* PtPdSr₂Sb₂ in Pc, No. 7, with the lattice vectors of Sr₂PdPtAs₂: GGA-PBEsol density of states within about 0.4 eV of the Fermi level 0.395 states/eV per atom
* LiCaCoH6 in F-43m, -2% biaxial strain in the (110) plane: GGA-PBEsol volume 8.1 Å³ per atom
* AlSc₂Ga₂N₅ in R3m, No. 160, under 6 GPa: DD-r²SCANH computed band gap 1.97 eV
* HgAg₂SiSe₄ in I-42m, No. 121, under +4.5% shear between [110] and [001]: HSE computed smallest direct gap 0.991 eV, energy relative to the unstrained cell 3.422 meV/atom, shear stress 0.928 GPa
* GaCdBaGe₂ in I-4m2, No. 119: GGA-PBEsol volume 23.6 Å³ per atom
* Nb5TaSn2 in P-4m2: HSE (remark: doubtful: it includes the strain energy of another functional's geometry) formation energy -0.25 eV per atom
* AlSnSbTe4 in R3m: rVV10 volume 31.7 Å³ per atom
* IrNaTl₂F₆ in Fm-3m, No. 225: r²SCAN volume 15.4 Å³ per atom
* Al₂GaN₃ in I4/mmm, No. 139, biaxial ε∥ = -2.4%, (001) plane: r²SCAN (remark: doubtful) lattice thermal conductivity along the c axis at 300 K 24.11 W/(m K)
* PtK₂ in Fm-3m, No. 225: HSE lattice constant a 7.671 Å, density 4.021 g/cm³, mean distance to the nearest neighbour 3.322 Å
* Ti2HfC in P63/mmc: PET-OMAD-S (machine-learned potential) lowest optical phonon at the zone centre (negative if imaginary) 39.13 cm⁻¹
* Pb₂GeSn in P3m1, No. 156, biaxial ε∥ = -0.8%, (0001) plane: HSE computed band gap 0.00 eV